DFT results

Within ωB97M-V//ωB97X-D3(BJ), the gas-phase dissociative ionization e⁻ + SeEt2 → SeEt + C2H5⁺ + 2 e⁻ (remark: not checked against measurements) is found to have a thermodynamic threshold (T = 0 K) of 10.54 eV.

Within PBE0-D3(BJ)//ωB97X-D3(BJ), the gas-phase dissociative ionization e⁻ + GaH2(NMe3) → GaH(NMe3) + H⁺ + 2 e⁻ (remark: not checked against measurements) is found to have a thermodynamic threshold (T = 0 K) of 15.61 eV.

the gas-phase dissociative ionization e⁻ + BiMe → Bi + CH3⁺ + 2 e⁻ was studied in ωB97M-V//ωB97X-D3(BJ) (remark: not checked against measurements), where its thermodynamic threshold (T = 0 K) equals 11.56 eV.

the gas-phase dissociative electron attachment e⁻ + GaMe2Ph → GaMe2 + Ph⁻ was studied in B2GP-PLYP-D3(BJ)//ωB97X-D3(BJ) (remark: not checked against measurements), where its thermodynamic threshold (T = 0 K) equals 2.76 eV.

Within PBE0-D3(BJ)//ωB97X-D3(BJ), the gas-phase dissociative ionization e⁻ + ZnMe(Me-amd) → Zn(Me-amd)⁺ + CH3 + 2 e⁻ (Me-amd: N,N'-dimethylacetamidinato) (remark: not checked against measurements) is found to have a thermodynamic threshold (T = 0 K) of 9.61 eV.

the gas-phase dissociative ionization e⁻ + InEtCl → InEt⁺ + Cl + 2 e⁻ was studied in r2SCAN-D4//ωB97X-D3(BJ) (remark: not checked against measurements), where its thermodynamic threshold (T = 0 K) equals 9.92 eV.

the S⁻ + Fe channel in DEA to gaseous FeS was studied in CCSD(T)//ωB97X-D3(BJ) (remark: not checked against measurements), where its thermodynamic threshold (T = 0 K) equals 1.03 eV.

Within r2SCAN-D4//ωB97X-D3(BJ), the gas-phase dissociative electron attachment e⁻ + ZrCp(NH2) → ZrCp⁻ + NH2 (remark: not checked against measurements) is found to have a thermodynamic threshold (T = 0 K) of 3.57 eV.

the gas-phase dissociative electron attachment e⁻ + Ti(NMe2)2(OH) → Ti(NMe2)(OH)⁻ + NMe2 was studied in r2SCAN-D4//ωB97X-D3(BJ) (remark: not checked against measurements), where its thermodynamic threshold (T = 0 K) equals 3.22 eV.

the electron-induced heterolytic cleavage WFCl → WF⁺ + Cl⁻ in the gas phase was studied in PBE0-D3(BJ)//ωB97X-D3(BJ) (remark: not checked against measurements; a ground state's spin is unsure), where its thermodynamic threshold (T = 0 K) equals 9.14 eV.

Within B2GP-PLYP-D3(BJ)//ωB97X-D3(BJ), the electron-induced heterolytic cleavage BH$_2$ → BH⁺ + H⁻ in the gas phase (remark: not checked against measurements) is found to have a thermodynamic threshold (T = 0 K) of 12.61 eV.

the gas-phase dissociative electron attachment e⁻ + InMe3(NHMe2) → InMe3⁻ + HNMe2 was studied in PBE0-D3(BJ)//ωB97X-D3(BJ) (remark: not checked against measurements), where its thermodynamic threshold (T = 0 K) equals 0.52 eV.

Within CCSD(T)//ωB97X-D3(BJ), Br⁻ production by DEA to gas-phase CdBr$_2$ with CdBr as the neutral fragment (remark: not checked against measurements) is found to have a thermodynamic threshold (T = 0 K) of 0.13 eV.

the gas-phase dissociative ionization e⁻ + ScCl3(NCMe) → ScCl2(NCMe)⁺ + Cl + 2 e⁻ (NCMe: acetonitrile) was studied in ωB97M-V//ωB97X-D3(BJ) (remark: not checked against measurements), where its thermodynamic threshold (T = 0 K) equals 11.03 eV.

Within ωB97M-V//ωB97X-D3(BJ), the gas-phase ion-pair formation e⁻ + IrCl(CO) → Ir(CO)⁺ + Cl⁻ + e⁻ (remark: not checked against measurements) is found to have a thermodynamic threshold (T = 0 K) of 8.33 eV.

the gas-phase EI fragmentation pathway BH(OH$_2$) + e⁻ → [BH]⁺ + H$_2$O + 2e⁻ was studied in PBE0-D3(BJ)//ωB97X-D3(BJ) (remark: not checked against measurements; a structure keeps a stray imaginary mode; the neutral has a lower form), where its thermodynamic threshold (T = 0 K) equals 10.01 eV.

Within ωB97M-V//ωB97X-D3(BJ), the gas-phase dissociative electron attachment e⁻ + MoO2Cl(NEt2) → MoO2(NEt2)⁻ + Cl (remark: not checked against measurements; far from the other functionals) is found to have a thermodynamic threshold (T = 0 K) of 2.63 eV.

the gas-phase dissociative ionization e⁻ + c-C2H4O → C2H3O⁺ (SMILES [CH]1CO1) + H + 2 e⁻ (parent molecule: ethylene oxide) was studied in B2GP-PLYP-D3(BJ)//ωB97X-D3(BJ) (remark: this method's mean absolute error is over its lab check's limit), where its thermodynamic threshold (T = 0 K) equals 11.85 eV.

the gas-phase dissociative ionization e⁻ + AsMe2Ph → AsMePh⁺ + CH3 + 2 e⁻ was studied in r2SCAN-D4//ωB97X-D3(BJ) (remark: not checked against measurements), where its thermodynamic threshold (T = 0 K) equals 9.63 eV.

the gas-phase dissociative ionization e⁻ + SiMe3(OAc) → SiMe3⁺ + OAc + 2 e⁻ was studied in ωB97M-V//ωB97X-D3(BJ) (remark: not checked against measurements), where its thermodynamic threshold (T = 0 K) equals 11.46 eV.

Within PBE0-D3(BJ)//ωB97X-D3(BJ), the gas-phase dissociative ionization e⁻ + SeH(NEtMe) → Se(NEtMe) + H⁺ + 2 e⁻ (remark: not checked against measurements) is found to have a thermodynamic threshold (T = 0 K) of 16.25 eV.

Within B2GP-PLYP-D3(BJ)//ωB97X-D3(BJ), the NH$_2$⁻ + VO(NH$_2$)$_2$ fragmentation channel in DEA to gaseous VO(NH$_2$)$_3$ (remark: not checked against measurements) is found to have a thermodynamic threshold (T = 0 K) of 2.81 eV.

Within B2GP-PLYP-D3(BJ)//ωB97X-D3(BJ), the gas-phase EI fragmentation pathway Fe(PF$_3$)$_2$ + e⁻ → [Fe(PF$_3$)]⁺ + PF$_3$ + 2e⁻ (remark: not checked against measurements; spin-contaminated) is found to have a thermodynamic threshold (T = 0 K) of 7.52 eV.

the gas-phase ion-pair formation e⁻ + SnMeF → SnF⁺ + CH3⁻ + e⁻ was studied in B2GP-PLYP-D3(BJ)//ωB97X-D3(BJ) (remark: not checked against measurements), where its thermodynamic threshold (T = 0 K) equals 9.63 eV.

Within ωB97M-V//ωB97X-D3(BJ), the gas-phase dissociative ionization e⁻ + SiMe3(Me-amd) → SiMe3⁺ + Me-amd + 2 e⁻ (Me-amd: N,N'-dimethylacetamidinato) (remark: not checked against measurements) is found to have a thermodynamic threshold (T = 0 K) of 10.24 eV.

the fragmentation of an isolated Te(SiH$_3$)Cl molecule into TeCl⁻ and SiH$_3$ upon electron attachment was studied in CCSD(T)//ωB97X-D3(BJ) (remark: not checked against measurements), where its thermodynamic threshold (T = 0 K) equals 0.16 eV.

Within CCSD(T)//ωB97X-D3(BJ), the gas-phase ion-pair formation e⁻ + InMe(OEt) → InMe⁺ + OEt⁻ + e⁻ (remark: not checked against measurements) is found to have a thermodynamic threshold (T = 0 K) of 7.63 eV.

the gas-phase dissociative ionization e⁻ + THF → C4H7O (SMILES [CH]1CCCO1) + H⁺ + 2 e⁻ (parent molecule: tetrahydrofuran) was studied in CCSD(T)//ωB97X-D3(BJ), where its thermodynamic threshold (T = 0 K) equals 17.56 eV.

Within r2SCAN-D4//ωB97X-D3(BJ), the gas-phase dissociative ionization e⁻ + MgCl(SH) → Mg(SH) + Cl⁺ + 2 e⁻ (remark: not checked against measurements) is found to have a thermodynamic threshold (T = 0 K) of 17.74 eV.

Within ωB97M-V//ωB97X-D3(BJ), the gas-phase dissociative electron attachment e⁻ + Mo(EtCp)2H2 → Mo(EtCp)2H + H⁻ (remark: not checked against measurements) is found to have a thermodynamic threshold (T = 0 K) of 2.00 eV.

the gas-phase dissociative ionization e⁻ + Bi(NMe2)2 → Bi(NMe2)⁺ + NMe2 + 2 e⁻ was studied in B2GP-PLYP-D3(BJ)//ωB97X-D3(BJ) (remark: not checked against measurements; spin-contaminated), where its thermodynamic threshold (T = 0 K) equals 8.41 eV.

the gas-phase dissociative electron attachment e⁻ + Ti(NMe2)(OH) → Ti(NMe2)⁻ + OH was studied in r2SCAN-D4//ωB97X-D3(BJ) (remark: not checked against measurements), where its thermodynamic threshold (T = 0 K) equals 4.72 eV.